Calculated properties

Within optB88-vdW//rev-vdW-DF2, adsorbed Mo(C6H6)(CO)3 on Mo(110) with preadsorbed NH at 9.1 per nm² (surface cell area 1.75 nm²) (remark: the same calculation in rev-vdW-DF2 missed its lab check on clean surfaces; the layer rearranges into a lower form than its reference; it may split as it lands) is found to have a change in adsorbate binding energy from the clean surface (positive = weakened, negative = strengthened) of 1.57 eV.

MeCp-precovered Rh(111) (1.9 ligands/nm²) with adsorbed N2O (surface cell area 1.57 nm²) was studied in RPBE//rev-vdW-DF2 (remark: the same calculation in rev-vdW-DF2 missed its lab check on clean surfaces; the clean surface's cell may differ in width), where its change in adsorbate binding energy from the clean surface (positive = weakened, negative = strengthened) equals -0.07 eV.

Within RPBE//rev-vdW-DF2, SiHCl2 adsorbed on Ni/Si-terminated NiSi(111) precovered with 0.6 iPr-dad per nm² (1.54 nm² cell, iPr-dad: 1,4-diisopropyl-1,4-diazabutadiene) (remark: the same calculation in rev-vdW-DF2 missed its lab check on clean surfaces; the clean surface's cell may differ in width) is found to have a change in adsorbate binding energy from the clean surface (positive = weakened, negative = strengthened) of -0.03 eV.